DFT results

r2SCAN+rVV10 run on orthorhombic Au3SnBi2 [No. 63] finished: total magnetic moment per atom = 0.00 μB per atom
r2SCANh run on monoclinic Zn12Mo11SeO48 [No. 5] finished: total magnetic moment per atom = 0.00 μB per atom
DFT-r2SCAN run on cubic perovskite ScRh3B finished: total magnetic moment per atom = 0.00 μB per atom
DFT-r2SCAN run on Pd3CdPbS2 [R-3m] finished: total magnetic moment per atom = 0.00 μB per atom